Formula & System & Functional & Remark & IIR per cell (in-plane, x + y) [km/mol] \\
\hline
bare Si(100), with buckled dimers (p(2×2)) & band of the symmetric Si-C stretch of CH3 bonded to Si (one mode per cell) at the reacting site after the step SiMe3(NMe2) → SiMe3* + NMe2*, 1.2 nm² cell & PBEsol & not checked against measurements; the product may have lower forms; rough, from few k-points & 22 \\